Simulation summary

When Re diffusion along the Σ5(310)[001] symmetric tilt GB in bcc Mo is calculated with RPBE (remark: the same calculation in r2SCAN missed its lab check), the substitutional rhenium energy relative to the most stable rhenium state there is 0.00 eV and the energy of interstitial or interstitialcy Re above the most favourable Re configuration there is 1.80 eV.